Simulation summary

We ran r²SCAN on the (110) surface of In3Sn3Sb2 (P-4m2) and found that its ionization potential is 4.37 eV.

We ran GGA-PBEsol on the P2O5 (10-1) surface (C2/c) and found that its ionization potential is 8.29 eV.

When the VTcN4H4 (100) surface (Pmma) is calculated with r2SCAN+rVV10, the ionization potential is 2.76 eV.

When the hexagonal Nd(OH)3 (10-10) surface is calculated with r2SCAN+rVV10 (remark: 4f levels left out), the ionization potential is 5.97 eV.